| formula | symmetry | system | functional | result |
|---|---|---|---|---|
| In3P2 | R-3m, No. 166 | using the In3As2 cell parameters | HSE06 | lowest ω_opt(Γ) (< 0 if imaginary) 45.94 cm-1 |
| ordered Sr0.8Ba0.2S | I4/mmm, No. 139 | - | r2SCAN | lowest ω_opt(Γ) (< 0 if imaginary) 48.08 cm-1; direction-averaged optical dielectric constant 4.298; long-wavelength refractive index n∞ averaged over polarisation directions 2.073; birefringence Δn (ne − no) -0.002 |
| CaCo3SnGe | P-6m2 | - | PBEsol | lowest ω_opt(Γ) (< 0 if imaginary) 32.93 cm-1 |
| TiFe2Pb | Fm-3m, No. 225 | - | PBEsol | lowest ω_opt(Γ) (< 0 if imaginary) 201.1 cm-1 |
| CsAgAsCl6 | C2, No. 5 | - | r2SCAN | lowest ω_opt(Γ) (< 0 if imaginary) 23.62 cm-1 |
| Mg2SeTe | R-3m | +1% uniaxial strain along [1-100] | r2SCAN | lowest ω_opt(Γ) (< 0 if imaginary) 73.86 cm-1; average lattice thermal conductivity at 300 K 2.264 W/(m K); lattice thermal conductivity perpendicular to the c axis at 300 K 2.156 W/(m K); κL along the c axis at 300 K 2.479 W/(m K); average lattice thermal conductivity of the isotopically pure crystal at 300 K 2.288 W/(m K) |
| InAl2NAs2 | P3m1, No. 156 | - | PET-OMAD-S (machine-learned potential) | lowest ω_opt(Γ) (< 0 if imaginary) 46.08 cm-1 |
| VMnIrNi | Pmmm, No. 47 | uniaxial [100] strain of +2% | MACE-MPA-0 (machine-learned potential) | lowest ω_opt(Γ) (< 0 if imaginary) 145.6 cm-1 |
| D022 TaPd3 | I4/mmm | - | LDA | lowest ω_opt(Γ) (< 0 if imaginary) 135.8 cm-1 |
| omega-phase Nb | - | uniaxial [1-100] strain of +1.5% | HSEsol | lowest ω_opt(Γ) (< 0 if imaginary) -170.1 cm-1 |
| In4N3As | P3m1, No. 156 | -3.6% strain along [0001], no Poisson relaxation | SOGGA | lowest ω_opt(Γ) (< 0 if imaginary) 21.93 cm-1 |
| Sc3NbO | Pm-3m | - | LDA | lowest ω_opt(Γ) (< 0 if imaginary) 138.5 cm-1 |